DFT results

[PET-OMAD-S (machine-learned potential)] Tl4Ga4Se2TeS5 (Pm) (remark: doubtful: the cell and its end members may not have kept one structure): mixing energy relative to Tl2Ga2SeTe3 and Tl2Ga2SeS3 in the Pma2 structure = 8.666 meV/atom
[r²SCAN] Tl2Ga2SeTeS2 (Pma2) (remark: doubtful: it includes the strain energy of another functional's geometry): mixing energy relative to Tl2Ga2SeTe3 and Tl2Ga2SeS3 in the Pma2 structure = 15.81 meV/atom